1. glassy S$_{0.295}$Se$_{0.295}$Ge$_{0.22}$Si$_{0.19}$: r2SCAN+D3 (remark: a learned potential made the glass) computed gap without tail states 2.12 eV